{"formula": "TeO2", "sg": "P21", "xc": "HSE06", "computed band gap [eV]": 4.8, "measured": "TeO2 (P41212): optical gap = 3.5 eV"}
{"formula": "γ-FeNaO2", "xc": "PBE", "density [g/cm³]": 3.25, "energy above competing phases [meV/atom]": 8, "cohesive energy [eV/atom]": 4.58, "measured": "FeNaO2 (phase not stated): density = 4.05 g/cm³"}
{"formula": "NiSe6I2", "sg": "P-1, triclinic", "xc": "LAK", "computed excess of the least direct gap over the band gap in LAK [eV]": 0.04}
{"formula": "YCs3O3", "sg": "C2/m, monoclinic", "xc": "r²SCAN", "net magnetic moment [μB per atom]": 0.0}